## strontium magnesium titanium nitride (SrMg₃TiN₄) (Cm)
DFT (r2SCAN) results
remark: signs depend on the cell's orientation
piezoelectric coefficient d11: -0.2 pC/N
piezoelectric coefficient d12: -0.6 pC/N
piezoelectric coefficient d13: 2.5 pC/N
piezoelectric coefficient d15: -0.6 pC/N
piezoelectric coefficient d24: -1.9 pC/N
piezoelectric coefficient d26: 2.1 pC/N

## TlBiP₂S₆ (P2₁)
DFT (r2SCAN) results
remark: signs depend on the cell's orientation
piezoelectric coefficient d34: 0.0 pC/N
piezoelectric coefficient d36: 15.4 pC/N

## MnGa₂SeS₃ (P1)
r2SCAN and HSE06 results
remark: signs depend on the cell's orientation
piezoelectric coefficient d31: -0.9 pC/N
piezoelectric coefficient d32: 1.8 pC/N
piezoelectric coefficient d33: -0.7 pC/N
piezoelectric coefficient d34: 0.3 pC/N
piezoelectric coefficient d35: -1.0 pC/N
piezoelectric coefficient d36: 5.9 pC/N

## chalcopyrite AgGaS2 (I-42d)
DFT (r2SCAN) results
remark: signs depend on the cell's orientation
piezoelectric coefficient d14: 13.5 pC/N
piezoelectric coefficient d36: 3.8 pC/N